## adsorbate-free cubic-phase TaN(100) with structural distortion, C atom (bonded to 3 H and C; one of 2 alike) of intact adsorbed iPrOH, coverage 0.65 per nm²
RPBE ΔSCF on r²SCAN+rVV10 geometries results
remark: not checked against measurements; the thin slab distorts; the surface is metastable, as it has a lower form; the slab is probably too thin, so it may be 0.4 eV off; the hole is probably overscreened in this small cell
core-level C 1s binding-energy shift (relative to C bonded to 3 H and C in gaseous iPrOH, after adding the adsorbate-free surface's work function): -1.29 eV

## electron-impact dissociative attachment of AlH(NiPr2) gas forming Al(NiPr2) and H⁻
B2GP-PLYP-D3(BJ)//ωB97X-D3(BJ) results
remark: not checked against measurements
thermochemical threshold energy at 0 K: 1.21 eV

## methyl-terminated amorphous SiO2 with residual OH (2.8 Si-CH3 and 1.4 OH per nm²), a model of SiOCH, tricarbonyl(trimethylenemethane)ruthenium adsorbed, 1.45 nm² cell
ωB97M-V//r²SCAN+rVV10 results
remark: not checked against measurements; one patch of a glass that a learned potential made; the slab may have a lower form
molecular adsorption energy (negative if bound): -0.64 eV

## peroxide defect formed by hole self-trapping (charge state +2) in a-InGaZnO4 (cooling rate 3 K/ps), on atoms within a few Å of an O site at the top of the valence band, originally bonded to Ga at 1.86 Å, Zn at 2.01 Å, Ga at 2.08 Å, Zn at 2.16 Å
DD-PBE0 results
remark: a learned potential made the glass; not checked against measurements, and a related check on crystals missed; a single hole may be bound too weakly; one site in one model; includes a lasting rearrangement of the glass
effective correlation energy U: -0.25 eV

## vacant Ta site on the Si/Ta-terminated (110) facet of Ta2Si (structure type CuAl2), ideal cut, lowest-energy termination
DFT-r2SCAN results
remark: not checked against measurements; this ideal face wouldn't be stable in equilibrium
effective formation energy (against the bulk, stoichiometric crystal at 300 °C): 0.11 eV

## β-Si3N4(0001) slab terminated by 6.0 NH2 and 6.0 NH per square nanometer of surface, surface N atom (bonded to 2 H and Si, and to Al of the adsorbate; donating an H bond to N; level with the adsorbate-free surface's top heavy atom; one of 2 alike) beside the adsorbed product of the step N-H* + AlMe2(OiPr) → N-AlMe(OiPr)* + CH4, coverage 0.67 per nm²
r²SCAN on r²SCAN+rVV10 geometries results
remark: the product may have lower forms
Bader charge of N (ground state): -1.64 e
Bader charge of N (with the core hole, counting its charge): -1.46 e
range of the initial-state N 1s shifts over the like atoms (highest less lowest): 0.21 eV

## reaction Ru(acac)2(CO)2* → Ru(CH3C(O)CHC(CH2)O)(acac)(CO)2* + H* on Ru(0001) precovered with 12.6 Si per nm², 1.59 nm² cell, acac: acetylacetonate
harmonic transition-state theory on optB88-vdW//rev-vdW-DF2 results
remark: the same calculation in rev-vdW-DF2 missed its lab check on clean surfaces' barriers; the surface itself rearranges; an adsorbed state may be short-lived; the layer has a lower arrangement that the search missed; the barrier may be far too high, as the path may not begin at the reactant's lowest pose; the layer rearranges into a lower form than its reference; the search may have missed a lower arrangement of the layer; only an estimate, as no saddle converged; may be too fast, as any rise to the separated fragments isn't counted
log10 of the forward rate constant in s⁻¹ (200 °C): 4.7
log10 of the forward rate constant in s⁻¹ (300 °C): 5.7
log10 of the forward rate constant in s⁻¹ (400 °C): 6.3

## gas-phase reaction SiF3(OSiH3) → SiF3 + OSiH3
CCSD(T)//PBE0-D3(BJ) results
remark: not checked against measurements
bond dissociation enthalpy at 298 K: 609.6 kJ/mol

## lone Y atom on a free-standing graphene membrane with a divacancy, 4 of its perimeter carbon atoms being replaced by O
rev-vdW-DF2 on r²SCAN+rVV10 geometries results
remark: not checked against measurements; a trap on the path costs more to leave; leaving the opening costs more
barrier to pass through the sheet from where it lands: 1.03 eV

## O2 adsorbed on Si-terminated ZrSi2(021) (axes c < a < b)
rev-vdW-DF2 results
remark: this method missed its lab check; some starts fell apart, so it may be short-lived
adsorption energy (negative if bound): -2.91 eV
formation energy (against H2O(g) and H2(g)): 1.94 eV

## the gas-phase reaction Al(CH3)3 + SiH(OSiH3)3 → Al(Si(OSiH3)3)(CH3)2 + CH4, second reactant: a molecular model of a hydride; surface modeled: silica
r²SCAN-D4//ωB97X-D3(BJ) results
remark: not checked against measurements
activation enthalpy at 298 K (from separated reactants, singlet path): 115.2 kJ/mol

## a-HfO2 with a surface OH coverage of 6.7 per nm², reaction O-H* + Hf(NEtMe)4 → O-Hf(NEtMe)3* + HNEtMe (Hf(NEtMe)4 = tetrakis(ethylmethylamido)hafnium) at a full inhibitor layer of acetic acid (bound by AcOH + OH* → C2H3O2* + H2O; 6.7 per nm²), less one molecule per cell,, 1.19 nm² cell
HSE06-D3(BJ)//r²SCAN+rVV10 results
remark: not checked against measurements; a surface atom is drawn up, over an unknown barrier; crowded by its periodic images; from a constrained structure, not a true saddle; one patch of a glass that a learned potential made; the true top may be higher
activation barrier (from the adsorbed state): 1.04 eV

## gaseous ZnHMe, name: hydrido(methyl)zinc
ωB97M-V without VV10//ωB97X-D3(BJ) results
remark: not checked against measurements
mean static electronic polarizability: 6.07 Å³

## gas-phase reaction Al(iPr-amd)I2 → AlHI2 + CH3CH(CH3)NC(CH3)NC(CH3)CH3, iPr-amd: N,N'-diisopropylacetamidinate
CCSD(T)//PBE0-D3(BJ) results
remark: the same calculation in ωB97M-V missed its lab check on main-group barriers; the saddle lies below the separated products; a bond opens before this saddle, over an unknown barrier
activation enthalpy at 298 K (one step): 192.7 kJ/mol

## CH3CH* → CH2CH* + H* on Rh(211)
optB88-vdW//rev-vdW-DF2 results
remark: not checked against measurements
reaction energy (each species adsorbed separately): -0.17 eV

## fcc Cu(111) / L12 Al3Lu(111) junction, listed from the bottom up, matched at 16:3 surface cells, strained by up to 0.4%, each crystal's close-packed rows turned from the last one's by 30°
DFT-r2SCAN results
remark: this method missed its lab check; an idealized interface
work of adhesion (between the lower Cu and the upper Al3Lu): 2.59 J/m²

## amorphous ternary oxide containing indium and zinc in a mole ratio of 1 to 5, Zn atom (bonded to 4 O; 3.49 Å from the defect) at interstitial H (charge +1; as a hydroxyl; nearest metals Zn at 2.5 Å, Zn at 2.5 Å, Zn at 2.5 Å, Zn at 2.6 Å and Zn at 2.7 Å)
LAK on r²SCAN geometries results
remark: such values missed their lab check; a learned potential made the glass
quadrupole coupling C_Q of ⁶⁷Zn: -20.4 MHz

## gas-phase dissociation TaCl5(SMe2)⁺ (in loosely held pieces) → TaCl5⁺ + Me2S
ωB97M-V//ωB97X-D3(BJ) results
remark: not checked against measurements; DFT may falsely share the charge between the ion's pieces
dissociation energy at 0 K: 2.29 eV

## tungsten (Im-3m), isolated 3.02 nm thick (111) slab, 33 atomic layers, 300 K, current along [1-21]
PBEsol on rescaled r²SCAN geometries results
remark: not checked against measurements
ballistic conductance per width (Fermi level shifted by -0.2 eV): 19.5 G₀/nm
ballistic conductance per width (Fermi level shifted by -0.1 eV): 17.5 G₀/nm
ballistic conductance per width (Fermi level shifted by +0.1 eV): 17.4 G₀/nm
ballistic conductance per width (Fermi level shifted by +0.2 eV): 18.6 G₀/nm

## polar orthorhombic (Pca21) ZrO2, (001) film at -2% biaxial strain, uniform polarization reversal with oxygen crossing the cation planes, through Pbcm
HSE06 on r²SCAN+rVV10 geometries results
remark: not checked against measurements
switching barrier: 152.2 meV per formula unit

## wet-etch step in which aqueous HF2⁻ breaks the Si-O bond of the SiO2 cluster model Si(OH)3-OSi(OH)3, 3 further explicit waters, etchant at 1 mol/L, associative path
DLPNO-CCSD(T)/CBS//B3LYP-D4 plus ωB97M-V/SMD solvation results
remark: this method missed its lab check
Gibbs energy of the reactant complex relative to the separated reactants (25 °C): -3.6 kJ/mol
Gibbs energy of the first transition state relative to the separated reactants (Si-F forms and H transfer, 25 °C): 48.0 kJ/mol
Gibbs energy of the first intermediate relative to the separated reactants (adduct, 25 °C): 25.3 kJ/mol
Gibbs energy of the second transition state relative to the separated reactants (H transfer, 25 °C): 32.9 kJ/mol
Gibbs energy of the second intermediate relative to the separated reactants (adduct, 25 °C): 30.2 kJ/mol
Gibbs energy of the third transition state relative to the separated reactants (Si-O breaks, 25 °C): 38.5 kJ/mol

## amorphous In-Zn oxide (In:Zn = 1:1), H atom (neighbours Zn at 1.66 Å (which has 4 O), In at 2.22 Å (5 O); nearest O at 2.16 and 2.45 Å) with the most spin in its sphere at interstitial H (charge 0; as H on metal; nearest metals Zn at 1.7 Å, In at 2.2 Å, Zn at 2.3 Å, In at 2.6 Å and Zn at 2.9 Å)
LAK on r²SCAN geometries results
remark: a learned potential made the glass; the structure isn't a minimum in HSE06; this form is never the stable one in HSE06
net s spin on the atom (in its PAW sphere): 0.170 electrons

## gaseous MoF2Cl3
ωB97M-V//PBE0-D3(BJ) results
ground-state spin multiplicity: 2

## gas-phase ion-pair formation e⁻ + GaMe2(OH2) → GaMe2⁻ + H2O⁺ + e⁻
r²SCAN-D4//ωB97X-D3(BJ) results
remark: not checked against measurements
thermochemical threshold energy at 0 K: 11.81 eV

## amorphous Ga-Zn oxide (Ga:Zn = 5:1), Ga atom (with a share of the trapped electrons; neighbours O at 1.84, 1.87 and 1.87 Å; nearest metal Ga at 2.44 Å; 1.49 Å from the defect) at an O vacancy (charge 0; the missing O was bonded to 3 Ga; nearest metals Ga at 1.5 Å, Ga at 1.6 Å, Ga at 2.2 Å, Ga at 3.4 Å and Ga at 3.7 Å)
DFT-r2SCAN results
remark: a learned potential made the glass
gain of s electrons in the atom's sphere (relative to the same atom without the defect): 0.05

## Al substituting for one Ir atom at a depth of 3.5 Å in Si-terminated IrSi(011), axes b < a < c
r²SCAN+rVV10 on rescaled rev-vdW-DF2 geometries results
remark: the same calculation in rev-vdW-DF2 missed its lab check on pure metals; a whole plane shifted sideways, so it may depend on the slab's size
substitution energy (Al taken from solid Al, Ir returned to solid Ir): 0.33 eV

## amorphous In-Ga-Zn oxide (In:Ga:Zn = 1:3:6), O atom (bonded to 1 Ga and 2 Zn; 2.89 Å from the defect) at an O vacancy holding one H (charge -1; as H on metal; the missing O was bonded to 1 Ga and 3 Zn; nearest metals Ga at 1.8 Å, Zn at 1.9 Å, Zn at 2.2 Å, Zn at 2.6 Å and Zn at 3.3 Å)
DFT-r2SCAN results
remark: not checked against measurements; a learned potential made the glass; metals trap two of the electrons, and in HSE06 such forms are almost never as stable as charge +1; without the cell's charged background, about 0.2 eV higher per unit of positive charge; with the core hole its sign may differ
initial-state O 1s binding-energy shift (relative to its element's mean in the defect-free film): -0.18 eV
initial-state O 1s binding-energy shift (relative to the same atom without the defect): 0.13 eV

## an isolated pair of neutral Nb and Rh atoms, lowest electronic state found, head-on collision, by centre-of-mass energy
scalar-relativistic LDA results
remark: not checked against measurements
distance of closest approach (at 1 eV): 1.583 Å
distance of closest approach (at 3 eV): 1.548 Å
distance of closest approach (at 10 eV): 1.460 Å
distance of closest approach (at 30 eV): 1.319 Å
distance of closest approach (at 100 eV): 1.110 Å
distance of closest approach (at 300 eV): 0.902 Å

## gaseous [AlMe2Cl]2, name: chlorodimethylaluminium dimer
PBE0-D3(BJ)//ωB97X-D3(BJ) results
vertical ionization energy: 9.17 eV
adiabatic ionization energy: 8.71 eV

## R-type BN homobilayer with Ab Bc stacking, at -1% biaxial strain, sites lettered from the bottom, anions in capitals
HSE06 on r²SCAN+rVV10 geometries results
remark: not checked against measurements
valence band maximum relative to the vacuum above (at K): -6.474 eV
share of the valence band maximum on layer 1 from the bottom: 100 %
share of the valence band maximum on layer 2 from the bottom: 0.00 %

## hydroxylated bixbyite In2O3(111), with 3.4 bridging OH per nm², etch step HF(g) → F (on 1 In) + H (on 1 O) (HF splitting its H-F bond, starting over In and O), 1.78 nm² cell
rev-vdW-DF2//r²SCAN+rVV10 results
remark: not checked against measurements
adsorption energy before reaction (negative if bound): -0.95 eV
reaction energy (from the separated reactants to the product): -1.29 eV

## the second intermediate in the aqueous cleavage of the Ge-Si bond of Ge(SiH3)(OH)2-SiH3 (a cluster model of SiGe) by OH⁻, 3 further explicit waters, etchant at 1 mol/L, associative path; at this point: with the bond broken and a new group on the center
B3LYP-D4/C-PCM results
Ge-Si distance (bond to the leaving group): 4.176 Å